First-principles data

MgZn (P63/mmc, no. 194), under uniaxial strain of +1.2% in the [0001] direction
functional: DFT-PBE
lattice constant a: 5.283 Å
lattice constant c: 9.091 Å
density: 4.066 g/cm³
mean distance to the nearest neighbour: 2.782 Å
shortest distance from Zn to its first shell of neighbours: 2.569 Å
longest distance from Zn to its first shell of neighbours: 2.761 Å

CsPbClI2 (Pmmm, no. 47)
functional: PET-OMAD-S (machine-learned potential)
volume: 42.1 Å³ per atom